With PW6B95-D3(BJ)//ωB97X-D3(BJ), we obtain for the gas-phase reaction Ru(EtCp)(dmpd) + Si(OH)(NH2)3 → Ru(OSi(NH2)3)(dmpd) + EtCpH (second reactant: a molecular model of a silanol on nitride; surface modeled: silicon nitride; EtCpH: 1-ethylcyclopentadiene, dmpd: 2,4-dimethylpentadienyl) (remark: not checked against measurements; the saddle lies below the separated products; another of the model's groups binds in the highest saddle, which may lie too low; part of the path wasn't followed, so the barrier may be higher) an enthalpic barrier at 298 K from infinitely separated reactants along the singlet reaction path of 126.5 kJ/mol. With PBEsol on r2SCAN+rVV10 geometries, we obtain for a SrTiO₃/LaAlO₃ superlattice (perovskite structure, (001) orientation) (repeated bilayers of 1 and 1 cation planes, free of stress, P4bm symmetry, pseudocubic axes chosen so that a ≤ b) (remark: not checked against measurements) a mean Born effective charge Z*_aa of Ti of 6.83 e, a bb component of the Born effective charge tensor averaged over Ti sites of 6.83 e, an average dynamical effective charge of titanium in the c direction of 5.25 e, a mean Born effective charge Z*_aa of Al of 2.96 e, a bb component of the Born effective charge tensor averaged over Al sites of 2.96 e and an average dynamical effective charge of aluminum in the c direction of 3.86 e. Calculations on an F atom (bonded to 4 Mg of the surface) of reacted F2 (split into 2 × F (on Mg)) on bare MgO(100) (coverage 0.71 per nm²) with r2SCAN on r2SCAN+rVV10 geometries (remark: other products may be lower) yield a ground-state partial charge on F from Bader analysis of -0.91 e, a Bader charge on core-ionised F, counting the hole's positive charge of -0.10 e and an extra electrons in the adsorbate's Bader volumes with the core hole relative to the ground state (overestimate of charge transfer) of 0.17. With r2SCAN, we obtain for an O atom (bonded to 3 Ga; 2.64 Å from the defect) at an O vacancy (charge +2; the missing O was bonded to 1 Ga and 2 Zn; nearest metals Ga at 2.3 Å, Zn at 2.9 Å, Ga at 2.9 Å, Zn at 2.9 Å and Ga at 3.3 Å) in amorphous Ga-Zn-O with Ga:Zn = 5:1 (remark: such values missed their lab check; a learned potential made the glass) an electric quadrupole coupling constant C_Q of the O-17 nucleus of 6.41 MHz and an electric field gradient asymmetry parameter of 0.36. Calculations on the Σ29 (520)[001] symmetric tilt grain boundary in diamond-cubic Si with r2SCAN (remark: not checked against measurements) yield a work of separation per unit area of 2.72 J/m2. Calculations on an O atom (neighbours Zn at 1.89 Å (which has 4 O), Ga at 1.89 Å (5 O), In at 2.20 Å (6 O), In at 2.49 Å (5 O); 3.98 Å from the defect) at an O vacancy holding one H (charge +1; as H on metal; the missing O was bonded to 3 In and 1 Zn; nearest metals Zn at 2.1 Å, In at 2.1 Å, In at 2.6 Å, In at 2.8 Å and Ga at 3.0 Å) in non-crystalline InGaZnO₄ with LAK on r2SCAN geometries (remark: such values missed their lab check; a learned potential made the glass; the structure isn't a minimum in HSE06) yield an electric quadrupole coupling constant C_Q of the O-17 nucleus of -2.73 MHz and an electric field gradient asymmetry parameter of 0.65. Calculations on a nearest-neighbor Hᵢ–Nᵢ pair in α-GaN (charge 0, C1 symmetry, local vibrational mode: the 4th highest of 8, mainly a stretch of N-N) with r2SCAN yield a mode kinetic energy fraction on the defect N of 0.49, a mode kinetic energy fraction on N at 1.02 Å from the defect's H of 0.49 and an angle between the c axis and the displacement of the defect N atom of 49 °. With binary-encounter-Bethe (BEB) theory on Hartree-Fock orbitals with an ωB97M-V threshold, we obtain for gaseous LuF (name: lutetium monofluoride) (remark: not checked against measurements; Hartree-Fock's electronic state may differ from DFT's) an electron collisional ionisation rate coefficient in a Maxwellian plasma with kT_e = 2 eV of 1e-15 m³/s, an electron collisional ionisation rate coefficient in a Maxwellian plasma with kT_e = 3 eV of 4.7e-15 m³/s, an electron collisional ionisation rate coefficient in a Maxwellian plasma with kT_e = 5 eV of 1.8e-14 m³/s and an electron collisional ionisation rate coefficient in a Maxwellian plasma with kT_e = 10 eV of 5.8e-14 m³/s. With a collision-limit estimate on ωB97M-V//PBE0-D3(BJ), we obtain for the gas-phase reaction Ga(triaz) → Ga + triaz (triaz: 1,3-diisopropyltriazenido) (remark: not checked against measurements; unsure, as CCSD(T) disagrees) a log10 of the upper limit to the high-pressure-limit rate constant (s⁻¹) at 200 °C of -19.9, a log10 of the upper limit to the high-pressure-limit rate constant (s⁻¹) at 300 °C of -13.4 and a log10 of the upper limit to the high-pressure-limit rate constant (s⁻¹) at 400 °C of -8.9. Calculations on an N atom (in H3N2; bonded to 2 H and N, and to Rh of the surface) of the adsorbed product of the step N2H4 → NHNH2* + H* (N2H4 dissociates at a bond to H) on uncovered (111) face of rhodium (1.01 nm⁻² coverage) with r2SCAN ΔSCF on r2SCAN+rVV10 geometries (remark: not checked against measurements; the product may have lower forms) yield a N 1s binding energy shift with respect to N bound to 2 H and another N in gaseous N₂H₄ (adsorbate-free surface's work function added) of -0.30 eV, an initial-state contribution to the N 1s core-level shift relative to N bonded to 2 H and N in gas-phase N₂H₄ (work function of the adsorbate-free surface added) of 3.45 eV and a final-state contribution ΔE_final to the N 1s BE shift from N bonded to 2 H and N in gaseous N₂H₄ (vacuum-referenced by adding the adsorbate-free surface's work function) of -3.75 eV. With LAK on r2SCAN geometries, we obtain for an O atom (neighbours Ga at 1.87 Å (which has 4 O), Ga at 1.92 Å (5 O), Ga at 2.00 Å (6 O); 2.67 Å from the defect) at an O vacancy (charge +1; the missing O was bonded to 3 Ga; nearest metals Ga at 1.7 Å, Ga at 1.8 Å, Ga at 2.1 Å, Ga at 3.1 Å and Ga at 3.1 Å) in non-crystalline Ga₂O₃ (remark: a learned potential made the glass; this form is never the stable one in HSE06) a s contribution to the local spin moment in the PAW sphere of 0.007 electrons and a p contribution to the atom's net spin in its projector augmented-wave (PAW) sphere of 0.049 electrons. Calculations on polar orthorhombic (Pca21) HfO2 with Ce on 12.5% of the cation sites, with the dopants clustered on neighbouring sites (stress-free, Hf28Ce4O64 cell) with LDA yield an a lattice parameter of 5.215 angstrom, a b of 5.034 angstrom and a c of 5.060 angstrom. Calculations on the reaction O-H* + Ru(EtCp)(dmpd) → O-Ru(EtCp)* + Hdmpd (Ru(EtCp)(dmpd) = (2,4-dimethylpentadienyl)(ethylcyclopentadienyl)ruthenium) at a full inhibitor layer of bis(dimethylamino)dimethylsilane (bound by SiMe2(NMe2)2 + H* → SiC4H12N* + C2H7N; 0.7 per nm²) on SiOCH, modeled as methylated amorphous SiO₂ with 2.8 Si-CH₃ and 1.4 OH per nm² (1.45 nm² slab cell, gas phase at 10 Pa) with transition-state theory on rev-vdW-DF2//r2SCAN+rVV10 (remark: not checked against measurements; one patch of a glass that a learned potential made; the slab may have a lower form; with estimated vibrations) yield an E_a,des of the gaseous product at 250 °C (Arrhenius) of 1.53 eV and a log10(k_des/s⁻¹) of the gaseous product at 250 °C of 5.0. With RPBE, we obtain for As_{Si} in fluorite-type CoSi₂ in Fm-3m (remark: not checked against measurements) a relaxation volume ΔV_rel of 3.3 Å³, a slope of the defect formation energy versus biaxial strain in the (001) plane (tensile positive) of -26 meV/% and a strain derivative of the defect formation energy under uniaxial tension along [100] of -8 meV/%. Calculations on the reaction Ru(acac)2(CO)* → Ru(acac)(CO)* + acac* on Ru(10-15) (acac: acetylacetonate) with harmonic transition-state theory on optB88-vdW//rev-vdW-DF2 (remark: the same calculation in rev-vdW-DF2 missed its lab check on barriers; the barrier may be far too high, as the path may not begin at the reactant's lowest pose; no saddle, and the path may rise further) yield a log10 of the forward rate coefficient in s⁻¹ at 200 °C of 8.0, a log10 of the forward rate coefficient in s⁻¹ at 300 °C of 8.6, a log10 of the forward rate coefficient in s⁻¹ at 400 °C of 9.1 and a log10 of the reverse rate constant in s⁻¹ at 300 °C, per site at unit coverages of 2.1. With DLPNO-CCSD(T)/CBS//B3LYP-D4 plus ωB97M-V/SMD solvation, we obtain for the aqueous cleavage of the Si-Cl bond of SiH3-Cl by HF2⁻ (3 further explicit waters, etchant at 1 mol/L, an alternative to the lowest path found, associative path) (remark: this method missed its lab check; rough, as a constrained structure stands in for a saddle) an effective activation Gibbs energy at 25 °C (maximum rise above the lowest preceding minimum, reactants included) of 28.4 kJ/mol.